Computed values

* clean InAs(110) surface, neutral Sn atom on In's site, slab model with a 1.57 nm² lateral cell: r²SCAN+rVV10 average Sn–host bond length in the topmost atomic layer 2.66 Å, mean Sn–host bond distance with Sn in the 2nd atomic layer 2.63 Å, average tin–host bond length (tin in the third atomic layer) 2.66 Å, average Sn–host bond length in the fourth layer 2.67 Å, average Sn–host bond length for Sn in the sixth atomic layer 2.67 Å